Compound, Space group, Theory, Result
Bi2In3, "C2/c, monoclinic", r2SCAN+rVV10, nearest neighbours (In–Bi) 3.05 Å; nearest neighbours (In–In) 3.15 Å
TaS2Br, Cmcm, r2SCAN+rVV10, nearest neighbours (Ta–S) 2.50 Å; nearest neighbours (Ta–Br) 2.69 Å
SnRh4Mg2Y, "R-3m, rhombohedral", r²SCAN, nearest neighbours (Rh–Sn) 2.66 Å; nearest neighbours (Mg–Rh) 2.68 Å; nearest neighbours (Y–Rh) 2.81 Å
Co7Ge4, P-6m2, r²SCAN, nearest neighbours (Co–Ge) 2.29 Å; nearest neighbours (Co–Co) 2.34 Å
KCaReH9, Pnma, r²SCAN, nearest neighbours (Re–H) 1.67 Å; nearest neighbours (Ca–H) 2.37 Å; nearest neighbours (K–H) 2.58 Å
Al3PtCa3, "C2/m, monoclinic", r²SCAN, nearest neighbours (Pt–Al) 2.47 Å; nearest neighbours (Al–Al) 2.71 Å; nearest neighbours (Ca–Pt) 3.11 Å; nearest neighbours (Ca–Al) 3.17 Å
CaMnSnO4, Imma, r2SCAN+U, nearest neighbours (Sn–O) 2.04 Å; nearest neighbours (Mn–O) 2.19 Å; nearest neighbours (Ca–O) 2.20 Å
Pt2MgCaGe2, "P-3m1, trigonal", r²SCAN, nearest neighbours (Pt–Ge) 2.49 Å; nearest neighbours (Mg–Pt) 2.84 Å; nearest neighbours (Ca–Ge) 3.22 Å
C9H13NO5, "P-1, triclinic", r2SCAN+rVV10, nearest neighbours (C–H) 1.09 Å; nearest neighbours (C–O) 1.22 Å; nearest neighbours (C–N) 1.31 Å; nearest neighbours (O–N) 1.39 Å; nearest neighbours (C–C) 1.40 Å
SrAg2F11, I4/mcm, r²SCAN, nearest neighbours (Ag–F) 1.91 Å; nearest neighbours (Sr–F) 2.51 Å
NbVW2, Immm, r²SCAN, nearest neighbours (V–W) 2.69 Å; nearest neighbours (Nb–V) 2.74 Å
Ti5ZnN6, "C2/m, monoclinic", r²SCAN, nearest neighbours (Ti–N) 2.10 Å; nearest neighbours (Zn–N) 2.14 Å
W4TaHf, "F-43m, cubic", r²SCAN, nearest neighbours (W–W) 2.66 Å; nearest neighbours (Hf–W) 3.12 Å; nearest neighbours (Ta–W) 3.12 Å
V6GaAl, Pm-3, r²SCAN, nearest neighbours (V–V) 2.41 Å; nearest neighbours (V–Al) 2.70 Å; nearest neighbours (V–Ga) 2.70 Å
Ni2Th3B2C3, "I4/mmm, tetragonal", r²SCAN, nearest neighbours (B–C) 1.54 Å; nearest neighbours (Ni–B) 2.13 Å; nearest neighbours (Th–C) 2.55 Å
KLu2CuS4, Cmcm, r²SCAN, nearest neighbours (Cu–S) 2.31 Å; nearest neighbours (Lu–S) 2.65 Å; nearest neighbours (K–S) 3.06 Å
MnCu2BaBr8, "C2/m, monoclinic", r2SCAN+U+rVV10, nearest neighbours (Cu–Br) 2.33 Å; nearest neighbours (Mn–Br) 2.58 Å; nearest neighbours (Ba–Br) 3.22 Å
ZrPd3Rb2S6, "Fmmm, orthorhombic", r²SCAN, nearest neighbours (Pd–S) 2.34 Å; nearest neighbours (Zr–S) 2.58 Å; nearest neighbours (Rb–S) 3.28 Å
AsSeCl, P21/c, r2SCAN+rVV10, nearest neighbours (As–Cl) 2.32 Å; nearest neighbours (As–Se) 2.42 Å
Mn2ZrSe4, P4122, r²SCAN, nearest neighbours (Mn–Se) 2.50 Å; nearest neighbours (Zr–Se) 2.64 Å
Al4AgCu3Y2, "P-4m2, tetragonal", r²SCAN, nearest neighbours (Cu–Al) 2.38 Å; nearest neighbours (Ag–Al) 2.52 Å; nearest neighbours (Y–Cu) 3.16 Å
Ba2(OH)2IBr, P3m1, r²SCAN, nearest neighbours (O–H) 0.97 Å; nearest neighbours (Ba–O) 2.68 Å; nearest neighbours (H–Br) 3.12 Å; nearest neighbours (H–I) 3.25 Å
RhCoHf2, "P4/mmm, tetragonal", r²SCAN, nearest neighbours (Hf–Co) 2.75 Å; nearest neighbours (Hf–Rh) 2.81 Å
SnZrHf2, "P4/mmm, tetragonal", r²SCAN, nearest neighbours (Hf–Sn) 3.13 Å; nearest neighbours (Hf–Zr) 3.13 Å